K4TlI5 (I4/mmm) by r²SCAN+rVV10 → mean Bader charge on potassium atoms 0.83 e, mean Bader charge on thallium atoms 0.59 e, mean Bader charge on iodine atoms -0.78 e
K5LiBr6 (C2/m) by HSE06 → calculated direct band gap 5.58 eV, calculated SOC-corrected band gap 5.42 eV, calculated minimum vertical band gap in the presence of SOC 5.42 eV
SrCa7Mn7CrO21 (P1) by r²SCAN+U → magnetic moment at the Cr site 1.46 Bohr magnetons
ScCr2C2 (Fddd) by r2SCAN → lightness (L*) 74, CIE 1976 a* coordinate 1, CIE 1976 b* coordinate 3, C* (CIELAB color) 3
C17H12O5 (P21) by HSE06 → calculated direct band gap 3.24 eV, calculated SOC-corrected band gap 3.24 eV
Sc2ZrCu3Al3 (Amm2) by r2SCAN → distance between the nearest copper and aluminum atoms 2.51 Å, distance between the nearest scandium and copper atoms 2.77 Å, distance between the nearest zirconium and copper atoms 2.79 Å
Ba2ZnGe2 (C2/m) by r2SCAN → EFG Vzz (Zn) -2.70 ×10²¹ V/m², EFG asymmetry parameter η at the Zn site 0.28, Zn NQCC (absolute value) 7.96 MHz, highest nuclear quadrupole resonance frequency of zinc 2.35 MHz
Sr2NpO4 (Pbam) by r²SCAN+U → formation energy -3.36 eV per atom
CaLaMnMoO6 (Pc) by r²SCAN+U → elastic stiffness constant C44 78.7 GPa, elastic stiffness constant C55 64.3 GPa, elastic stiffness constant C66 58.7 GPa, elastic stiffness constant C15 9.4 GPa, elastic stiffness constant C25 -4.1 GPa, elastic stiffness constant C35 6.8 GPa
C10H12CdCl2CuN4O7 (P-1) by r²SCAN+rVV10 → magnetic moment at the Cu site 0.67 Bohr magnetons
LaYSbTe (R3m) by r²SCAN+rVV10 → volume-normalized absorption cross section of a small nanosphere in water (400–700 nm) 11 μm²/μm³, volume-normalized absorption cross section of a small nanosphere in water (700–1350 nm) 16 μm²/μm³
Ni9SnSb2 (P4/mmm) by r2SCAN → distance between the nearest nickel and antimony atoms 2.59 Å, nearest-neighbour Ni–Ni distance 2.60 Å, distance between the nearest nickel and tin atoms 2.61 Å
Cs2UBr4F2 (C2/m) by r²SCAN+U → Br 4p PDOS per atom integrated over occupied states 5.5, DOS-weighted average of E − E_VBM over occupied Br 4p states -2.01 eV, F 2p PDOS per atom integrated over occupied states 5.4, DOS-weighted average of E − E_VBM over occupied F 2p states -4.94 eV
TiPd4Pt (C2/m) by r2SCAN → formation energy -0.48 eV per atom
Ra2EuWO6 (Fm-3m) by HSE06 → calculated direct band gap 0.56 eV
K3Pa2UN6 (C2/m) by r2SCAN → electron effective mass mn* (density of states) 11 m_0, Nc at 300 K 9.7e+20 per cm³, separation between the lowest conduction band and the next one of the same spin 0.00 eV, density-of-states mass md* for holes 23 m_0, effective density of states for holes at T = 300 K 2.8e+21 per cm³, separation of the two highest valence bands in the VBM spin channel 1.13 eV